Computed values

Q: What does r2SCAN+U give for Mn₂O(PO₄) [Pnma]?
A: The mean electron effective mass is 6.10 m_e.

When SiO2 (amorphous) is measured, the electron mass is 0.5 m_e (film, tunnelling effective mass, thermally grown thin oxide, Fowler-Nordheim tunnelling).
Q: What does r2SCAN meta-GGA give for SiO2 [P2/c]?
A: The mean electron effective mass is 0.64 m_e.

Task: estimate the r2SCAN meta-GGA result for Ba₅Eu₈Zn₄O₂₁ [I4/m].
Answer: mean electron effective mass 22.00 m_e

Task: estimate the r2SCAN+rVV10 result for Ca₂EuBi₂ [P-3m1].
Answer: mean electron effective mass 0.61 m_e

Q: What does r2SCAN+rVV10 give for Cs₂LiGaP₂ [Ibam]?
A: The mean electron effective mass is 0.70 m_e.

Q: What does r2SCAN+U give for NiFeO(PO₄) [Pnma]?
A: The mean electron effective mass is 17.00 m_e.

Q: What does r2SCAN meta-GGA give for Mg2ScCr3S8 [R-3m]?
A: The mean electron effective mass is 1.30 m_e.

Task: estimate the r2SCAN+rVV10 result for C₈H₈F₆N₂O₄S₂ [Cc].
Answer: mean electron effective mass 5.40 m_e

Q: What does r2SCAN meta-GGA give for BaV₂O₄(SeO₃)₂·H₂O [P2₁/c]?
A: The mean electron effective mass is 1.80 m_e.

Q: What does r2SCAN+rVV10 give for C32H26Mn2N4O10 [P-1]?
A: The mean electron effective mass is 4.80 m_e.

Q: What does r2SCAN meta-GGA give for CaYON [P4/mmm]?
A: The mean electron effective mass is 0.29 m_e.

Task: estimate the r2SCAN meta-GGA result for Fr₂NbF₆ [C2/m].
Answer: mean electron effective mass 46.00 m_e

Q: What does r2SCAN+rVV10 give for KNpI₆ [C2/m]?
A: The mean electron effective mass is 2.70 m_e.

Q: What does r2SCAN meta-GGA give for K₂RhO₃ [P6₃/mcm]?
A: The mean electron effective mass is 13.00 m_e.

Q: What does r2SCAN+rVV10 give for MgI₂ (magnesium iodide) [R-3m]?
A: The mean electron effective mass is 0.43 m_e.

Task: estimate the r2SCAN meta-GGA result for CoAsS [Pca21].
Answer: mean electron effective mass 2.50 m_e

Task: estimate the r2SCAN meta-GGA result for Sr2ZrTiO6 [Fm-3m].
Answer: mean electron effective mass 0.73 m_e

Q: What does r2SCAN+U give for AgBiNiF₆ [P-31c]?
A: The mean electron effective mass is 1.70 m_e.

Task: estimate the r2SCAN meta-GGA result for ZnGa₂SeS₃ [P1].
Answer: mean electron effective mass 0.24 m_e

Q: What does r2SCAN meta-GGA give for Ni₂GeSe₄ [Pnma]?
A: The mean electron effective mass is 2.50 m_e.

Q: What does r2SCAN meta-GGA give for K₄CdNp₃O₁₂ [Im-3m]?
A: The mean electron effective mass is 2.70 m_e.

Task: estimate the r2SCAN+rVV10 result for BiThNTe₂ [P4/nmm].
Answer: mean electron effective mass 0.19 m_e

Q: What does r2SCAN+rVV10 give for CsAcSnS₃ [P2₁/m]?
A: The mean electron effective mass is 0.56 m_e.

Task: estimate the r2SCAN meta-GGA result for Nb₂RuPtSn₂ [I-42d].
Answer: mean electron effective mass 0.29 m_e